Computed values

When an O vacancy with added 2 H near the interface of amorphous Al2O3 on amorphous In3GaZn2O8 (5.2 Å into the amorphous Al2O3 from interface 1) is calculated with r2SCAN (remark: one site in one model; a nearby site is lower; a lower state of another sort isn't counted; a lower structure may be missing; not checked against measurements), the binding energy (positive if bound) relative to 2 separate atoms of interstitial H 5.8 Å into the amorphous Al2O3, Fermi level at the CBM of amorphous In3GaZn2O8 is -0.21 eV.